DFT results

formula & case & method & remark & in-plane surface stress τ in the direction of the 5.18 Å cell vector (positive in tension) [N/m] & tension-positive surface stress at right angles to the cell's 5.18 Å side [N/m] & shear surface stress along the 5.18 Å cell edge (absolute value) [N/m] \\
\hline
free-standing HfO2 slab (parent phase: monoclinic P21/c, orientation: (-101), cation layers: 8) & with 3 adsorbed H2O per face in a 35 Å² surface unit cell & r2SCAN+rVV10 & not checked against measurements & 1.52 & -0.77 & 0.01 \\
substrate-free Hf0.5Zr0.5O2 film 8 cation layers thick, cut parallel to the (100) plane of the tetragonal P42/nmc crystal & indexed with a = 3.6 Å, b = 3.6 Å, c = 5.2 Å, alternating Hf/Zr layers, coverage of 1 HF per 37 Å² surface cell on each side & r2SCAN+rVV10 & not checked against measurements; it may have no barrier to the lower form; only metastable & -1.23 & 2.28 & 0.67 \\